Simulation summary

1. extra O atom at an interstitial site near the amorphous SiO₂/amorphous InGaZnO₄ interface, defect 4.7 Å deep in amorphous InGaZnO₄ from interface 1, attached to 1 In, 1 O and 1 Zn when its charge is +2, to 1 Ga, 1 In and 1 Zn when it is -2: TASK (remark: one site in one model; a metastable level in HSE06; not converged with the cell's size; the same calculation in HSE06 missed its lab check) thermodynamic charge-state transition energy (0/-1) measured from the valence band top of amorphous InGaZnO₄ 1.38 eV